rev-vdW-DF2 predicts that a neutral oxygen interstitial (O(i)) in Pd8Pt (No. 139) (27-site supercell) has a near-Fermi-level density of states (DOS, window half-width ≈ 0.4 eV) of 1.541 states/eV per atom.
PBEsol predicts that ScAs (No. 63) has a near-Fermi-level density of states (DOS, window half-width ≈ 0.4 eV) of 0.187 states/eV per atom.
HSE06 gives a neutral silver vacancy (VAg) (site 3 of 3) in CuAg5 (No. 123) (24-site supercell) a near-Fermi-level density of states (DOS, window half-width ≈ 0.4 eV) of 0.233 states/eV per atom.
HSE06 predicts that Ti2Sn (P63/mmc) has a near-Fermi-level density of states (DOS, window half-width ≈ 0.4 eV) of 0.430 states/eV per atom.